DFT results

Calculations on the Heusler Co2FeGe (110) surface [Fm-3m] with RPBE (remark: on (110), next to Co and Fe) yield a dissociative adsorption barrier of gas-phase CO (RPBE) of 1.11 eV, a DFT-RPBE CO dissociation barrier relative to the adsorbed molecule of 2.66 eV and a transition-state energy ETS for dissociative adsorption of CO with the RPBE functional of 1.11 eV.